## Zr4Zn3 (P6/mmm)
r2SCAN results
first-neighbor distance r(Zn–Zn): 2.65 Å
first-neighbor distance r(Zr–Zr): 2.66 Å

## ScMnCu4 (F-43m)
r2SCAN results
first-neighbor distance r(Cu–Cu): 2.44 Å
Mn–Cu nearest-neighbor distance: 2.87 Å
Sc–Cu nearest-neighbor distance: 2.87 Å

## Ag6PdZn10 (#162)
r2SCAN results
Pd–Zn nearest-neighbor distance: 2.61 Å
Ag–Zn nearest-neighbor distance: 2.62 Å
first-neighbor distance r(Zn–Zn): 2.63 Å

## HfRu2Ti (#225)
r2SCAN results
Hf–Ru nearest-neighbor distance: 2.73 Å
Ti–Ru nearest-neighbor distance: 2.73 Å

## AmI6Rb (#2)
r²SCAN+rVV10 results
first-neighbor distance r(I–I): 2.92 Å
Am–I nearest-neighbor distance: 3.03 Å
Rb–I nearest-neighbor distance: 3.68 Å

## Ba2CaO4Sr (#10)
r2SCAN results
Ca–O nearest-neighbor distance: 2.52 Å
Sr–O nearest-neighbor distance: 2.58 Å
Ba–O nearest-neighbor distance: 2.69 Å

## GdP7 (#14)
r2SCAN results
first-neighbor distance r(P–P): 2.16 Å
Gd–P nearest-neighbor distance: 2.97 Å

## CuGa3Rh4 (#47)
r2SCAN results
Rh–Ga nearest-neighbor distance: 2.53 Å
Rh–Cu nearest-neighbor distance: 2.58 Å

## La6Co13Bi (I4/mcm)
r2SCAN results
first-neighbor distance r(Co–Co): 2.37 Å
La–Co nearest-neighbor distance: 3.00 Å
La–Bi nearest-neighbor distance: 3.45 Å

## Ni7Sr2 (#166)
r2SCAN results
first-neighbor distance r(Ni–Ni): 2.40 Å
Sr–Ni nearest-neighbor distance: 2.94 Å

## Mg2Pd2Zn15 (R-3m)
r2SCAN results
first-neighbor distance r(Zn–Zn): 2.52 Å
Pd–Zn nearest-neighbor distance: 2.64 Å
Mg–Pd nearest-neighbor distance: 2.82 Å

## Sr2Rh2Sb (C2/c)
r2SCAN results
Rh–Sb nearest-neighbor distance: 2.66 Å
Sr–Rh nearest-neighbor distance: 3.15 Å

## FeMg2Sc6 (#38)
r2SCAN results
Sc–Fe nearest-neighbor distance: 2.64 Å
Sc–Mg nearest-neighbor distance: 3.13 Å

## Ba3ScIrO6 (R-3c)
r2SCAN results
Ir–O nearest-neighbor distance: 2.09 Å
Sc–O nearest-neighbor distance: 2.15 Å
Ba–O nearest-neighbor distance: 2.63 Å

## La4CuZnRh2O12 (P-1)
r2SCAN results
Rh–O nearest-neighbor distance: 1.99 Å
Cu–O nearest-neighbor distance: 2.03 Å
Zn–O nearest-neighbor distance: 2.04 Å
La–O nearest-neighbor distance: 2.39 Å

## K2VSeS2 (P-1)
r²SCAN+rVV10 results
V–S nearest-neighbor distance: 2.15 Å
V–Se nearest-neighbor distance: 2.28 Å
K–S nearest-neighbor distance: 3.15 Å